| compound | symmetry | functional | result |
|---|---|---|---|
| RhPbRb$_2$Cl$_8$ | P$\bar{1}$, no. 2 | r2SCAN+rVV10 shifted to the HSE06 gap | n$_∞$ 2.28; ion-clamped dielectric constant 5.20; refractive index n (λ = 589 nm) 1.80; birefringence Δn at long wavelengths 0.556; 589 nm birefringence 0.887; photon energy hν at the 1 per micron onset of direct absorption 0.87 eV |
| TmKGeCl$_6$ | P312, no. 149 | r2SCAN+rVV10 shifted to the HSE06 gap | n$_∞$ 1.81; ion-clamped dielectric constant 3.29; refractive index n (λ = 589 nm) 1.86; birefringence Δn at long wavelengths 0.048; 589 nm birefringence 0.056; Abbe value 25 |
| CeCs$_3$F$_6$ | Fm$\bar{3}$m, no. 225 | r2SCAN+U shifted to the HSE06 gap | n$_∞$ 1.46; ion-clamped dielectric constant 2.13; refractive index n (λ = 589 nm) 1.47; Abbe value 71; photon energy hν at the 1 per micron onset of direct absorption 5.06 eV; calculated E$_{onset}$ − E$_g$ 2.07 eV |
| WKCs$_2$F$_6$ | R$\bar{3}$m, no. 166 | r2SCAN+U shifted to the HSE06 gap | n$_∞$ 1.54; ion-clamped dielectric constant 2.38; refractive index n (λ = 589 nm) 1.56; birefringence Δn at long wavelengths 0.001; 589 nm birefringence 0.001; photon energy hν at the 1 per micron onset of direct absorption 4.84 eV |
| Cs3BaSr2Cl9 | P-3m1 | r2SCAN+rVV10 shifted to the HSE06 gap | n$_∞$ 1.59; ion-clamped dielectric constant 2.54; refractive index n (λ = 589 nm) 1.61; birefringence Δn at long wavelengths 0.007; 589 nm birefringence 0.008; Abbe value 46 |
| LaSbS3 | P21/c | r2SCAN+rVV10 shifted to the HSE06 gap | n$_∞$ 2.68; ion-clamped dielectric constant 7.16; refractive index n (λ = 589 nm) 2.91; birefringence Δn at long wavelengths 0.076; 589 nm birefringence 0.092; photon energy hν at the 1 per micron onset of direct absorption 2.77 eV |
| Pt$_2$RbS$_3$ | R$\bar{3}$m, no. 166 | r2SCAN shifted to the HSE06 gap | n$_∞$ 2.68; ion-clamped dielectric constant 7.21; refractive index n (λ = 589 nm) 3.12; birefringence Δn at long wavelengths 0.602; 589 nm birefringence 0.860; photon energy hν at the 1 per micron onset of direct absorption 2.21 eV |
| Be$_8$Na$_5$RbO$_{11}$ | P$\bar{1}$, no. 2 | r2SCAN shifted to the HSE06 gap | n$_∞$ 1.58; ion-clamped dielectric constant 2.48; refractive index n (λ = 589 nm) 1.59; birefringence Δn at long wavelengths 0.025; 589 nm birefringence 0.027; Abbe value 60 |
| C$_{12}$H$_{24}$Br$_2$N$_6$S$_3$Zn | R3, no. 146 | r2SCAN+rVV10 shifted to the HSE06 gap | n$_∞$ 1.77; ion-clamped dielectric constant 3.12; refractive index n (λ = 589 nm) 1.80; birefringence Δn at long wavelengths 0.056; 589 nm birefringence 0.062; Abbe value 30 |
| ErRbSeS | R3m, no. 160 | r2SCAN+rVV10 shifted to the HSE06 gap | n$_∞$ 2.21; ion-clamped dielectric constant 4.87; refractive index n (λ = 589 nm) 2.32; birefringence Δn at long wavelengths 0.089; 589 nm birefringence 0.119; Abbe value 14 |
| Co$_{10}$Ge$_3$O$_{16}$ | R$\bar{3}$m, no. 166 | r2SCAN+U shifted to the HSE06 gap | n$_∞$ 2.03; ion-clamped dielectric constant 4.14; refractive index n (λ = 589 nm) 2.09; birefringence Δn at long wavelengths 0.012; 589 nm birefringence 0.015; Abbe value 27 |
| K2TlAuCl6 | P-1 | r2SCAN+rVV10 shifted to the HSE06 gap | n$_∞$ 2.20; ion-clamped dielectric constant 4.82; refractive index n (λ = 589 nm) 2.84; birefringence Δn at long wavelengths 0.504; 589 nm birefringence 1.500; photon energy hν at the 1 per micron onset of direct absorption 1.81 eV |
| InCaTlCl$_6$ | P$\bar{3}$1c, no. 163 | r2SCAN+rVV10 shifted to the HSE06 gap | n$_∞$ 1.78; ion-clamped dielectric constant 3.17; refractive index n (λ = 589 nm) 1.82; birefringence Δn at long wavelengths 0.005; 589 nm birefringence 0.005; Abbe value 29 |
| Cs3Bi2Br6Cl3 | P-3m1 | r2SCAN+rVV10 shifted to the HSE06 gap | n$_∞$ 2.01; ion-clamped dielectric constant 4.05; refractive index n (λ = 589 nm) 2.11; birefringence Δn at long wavelengths 0.018; 589 nm birefringence 0.020; Abbe value 13 |
| cubic Rb<sub>2</sub>LiSbF<sub>6</sub> | Fm-3m, #225 | r2SCAN shifted to the HSE06 gap | n$_∞$ 1.62; ion-clamped dielectric constant 2.62; refractive index n (λ = 589 nm) 1.64; Abbe value 34; photon energy hν at the 1 per micron onset of direct absorption 5.78 eV; calculated E$_{onset}$ − E$_g$ 0.34 eV |
| TaNiGa | F-43m | r2SCAN shifted to the HSE06 gap | n$_∞$ 5.08; ion-clamped dielectric constant 25.8; refractive index n (λ = 589 nm) 5.70; photon energy hν at the 1 per micron onset of direct absorption 0.49 eV; calculated E$_{onset}$ − E$_g$ 0.03 eV; photon energy hν at the 10 per micron onset of direct absorption 1.20 eV |
| AlMgSm$_3$S$_7$ | P6$_3$, no. 173 | r2SCAN shifted to the HSE06 gap | n$_∞$ 2.44; ion-clamped dielectric constant 5.96; refractive index n (λ = 589 nm) 2.56; birefringence Δn at long wavelengths 0.013; 589 nm birefringence 0.013; Abbe value 16 |
| Na3PuBr6 | R3 | r2SCAN+rVV10 shifted to the HSE06 gap | n$_∞$ 1.68; ion-clamped dielectric constant 2.84; refractive index n (λ = 589 nm) 1.71; birefringence Δn at long wavelengths 0.004; 589 nm birefringence 0.005; Abbe value 43 |
| CaP3O9 | C2221 | r2SCAN shifted to the HSE06 gap | n$_∞$ 2.39; ion-clamped dielectric constant 5.73; refractive index n (λ = 589 nm) 1.23; birefringence Δn at long wavelengths 1.673; 589 nm birefringence 1.630; photon energy hν at the 1 per micron onset of direct absorption 0.90 eV |
| ordered PbSe$_{0.2}$S$_{0.8}$ | C2/m, no. 12 | r2SCAN+rVV10 shifted to the HSE06 gap | n$_∞$ 3.78; ion-clamped dielectric constant 14.3; refractive index n (λ = 589 nm) 4.67; birefringence Δn at long wavelengths 0.004; 589 nm birefringence 0.020; photon energy hν at the 1 per micron onset of direct absorption 0.94 eV |
| Bi6MgNb3O18 | P1 | r2SCAN shifted to the HSE06 gap | n$_∞$ 2.46; ion-clamped dielectric constant 6.03; refractive index n (λ = 589 nm) 2.63; birefringence Δn at long wavelengths 0.134; 589 nm birefringence 0.337; photon energy hν at the 1 per micron onset of direct absorption 1.03 eV |
| In$_3$K$_5$F$_{14}$ | P4/mnc, no. 128 | r2SCAN shifted to the HSE06 gap | n$_∞$ 1.42; ion-clamped dielectric constant 2.02; refractive index n (λ = 589 nm) 1.43; birefringence Δn at long wavelengths 0.002; 589 nm birefringence 0.003; Abbe value 86 |
| C$_8$H$_{14}$ClGaN$_6$S$_2$ | P$\bar{1}$, no. 2 | r2SCAN+rVV10 shifted to the HSE06 gap | n$_∞$ 1.97; ion-clamped dielectric constant 3.88; refractive index n (λ = 589 nm) 2.30; birefringence Δn at long wavelengths 0.617; 589 nm birefringence 1.276; photon energy hν at the 1 per micron onset of direct absorption 2.32 eV |
| RbThS2F | P21/m | r2SCAN+rVV10 shifted to the HSE06 gap | n$_∞$ 2.00; ion-clamped dielectric constant 3.99; refractive index n (λ = 589 nm) 2.07; birefringence Δn at long wavelengths 0.249; 589 nm birefringence 0.296; Abbe value 18 |